First-principles data

Within rVV10, a sheet of Hf2S3Se (space group P21/m) (2 layers) is found to have an ionization potential (IP) of 6.12 eV.
ScTi3Co4Ni4 (space group Cm) was studied in GGA-PBEsol, where its mean atomic volume equals 12.2 Å3/atom.
The neutral O interstitial in Mg5Zn2In (space group Fmmm) (32-atom cell) was studied in TM, where its mean density of states in a window of roughly ±0.4 eV centred on E_F equals 0.376 states/eV per atom.
Within HSE06 hybrid DFT, the (110) facet of Ti4CoPd (space group P4/mmm) (8.5 Å film) is found to have a net spin moment of 0.44 μ_B/atom.
The (110) surface of BaPdSn (space group P213) (10.0 Å film) was studied in HSE06 hybrid DFT (remark: doubtful: it includes the strain energy of another functional's geometry), where its surface energy γ equals 0.67 J/m².
Re incorporated on the Sn sublattice in rock-salt SnSe (1 in 16) was studied in DFT-LDA (remark: doubtful: the moment doesn't fit the electron count, so bands are partly filled on this k-mesh), where its total spin moment per cell equals 1.444 Bohr magnetons and its maximum site-projected spin moment equals 0.728 Bohr magnetons.
Within r2SCAN meta-GGA, the (110) surface of Ti2NbSb (space group P4/mmm) (12.2 Å film) is found to have a mean density of states in a window of roughly ±0.2 eV centred on E_F of 0.817 states/eV per atom.
Within r²SCAN+SOC, Rh6Zn5B (space group Immm) (remark: doubtful: it includes the strain energy of another functional's geometry) is found to have a formation energy from the elements of -0.36 eV/atom.
Within HSE06 hybrid DFT, the neutral Zr vacancy in Zr4IrGa (space group P4/mcc) (24-atom cell) is found to have a mean density of states in a window of roughly ±0.4 eV centred on E_F of 0.861 states/eV per atom.
Within GGA-PBEsol, ZrAu2Ga (space group Fm-3m) is found to have a formation energy from the elements of -0.51 eV/atom.
Within PET-OMat-S (machine-learned potential), NbAu4 (space group I4/mmm) is found to have a mean atomic volume of 17.9 Å3/atom.
Within HSE06 hybrid DFT, the (100) facet of ordered RbCl0.8I0.2 (space group C2/m) (13.6 Å film) is found to have a calculated band gap of 4.06 eV.
The neutral Sr vacancy in SrMg2Sn4 (space group P-1) (28-atom cell) was studied in GGA-PBEsol, where its mean density of states in a window of roughly ±0.4 eV centred on E_F equals 0.386 states/eV per atom.
Ni incorporated on the Mn sublattice in CrB-type MnB (1 in 12) was studied in r2SCAN meta-GGA, where its mean density of states in a window of roughly ±0.4 eV centred on E_F equals 0.370 states/eV per atom, its degree of spin polarisation around E_F equals 0.77 %, its total spin moment per cell equals 23.6 Bohr magnetons and its maximum site-projected spin moment equals 2.329 Bohr magnetons.
Ga incorporated on the Au sublattice (site 4 of 5) in Pt3Au12Ag (space group P4/mmm) (1 in 24) was studied in GGA-PBEsol, where its mean density of states in a window of roughly ±0.4 eV centred on E_F equals 0.309 states/eV per atom.
Bi incorporated on the W sublattice (next to 6 Se) in TaWSSe3 (space group P3m1) (1 in 6) was studied in MS-B86bl (remark: doubtful: it includes the strain energy of another functional's geometry), where its substitution energy equals 4.04 eV.